Calculations on an In atom (with a share of the trapped electrons; neighbours O at 2.17, 2.22, 2.23 and 2.27 Å; nearest metal Ga at 2.73 Å; 1.53 Å from the defect) at an O vacancy (charge 0; the missing O was bonded to 2 In and 1 Ga; nearest metals In at 1.5 Å, Ga at 1.7 Å, In at 2.5 Å, Zn at 3.2 Å and In at 3.5 Å) in InGaZnO4 (amorphous, low density, 5.53 g/cm³) with LAK on r2SCAN geometries (remark: such values missed their lab check, which had only other elements; a learned potential made the glass) yield a C_Q (e²qQ/h) of ¹¹⁵In of -172 MHz and a quadrupolar asymmetry of 0.45.